formula & space group & theory & energy of formation of a 5 nm nanocrystal based on surface slabs optimised with an ML potential instead of DFT [eV/atom] \\
\hline
La4SnO4Cl2 & I4/mmm & r2SCAN+rVV10, with faces that a learned potential relaxed and DFT didn't & -3.092 \\
BaSrMg2Ta2N6 & P2/c, No. 13 & r2SCAN, with faces that a learned potential relaxed and DFT didn't & -1.170 \\
CsFeTi2O6 & Immm, No. 71 & r2SCAN+U, with faces that a learned potential relaxed and DFT didn't & -2.639 \\
La2O2Te & I4/mmm, No. 139 & r2SCAN, with faces that a learned potential relaxed and DFT didn't & -3.134 \\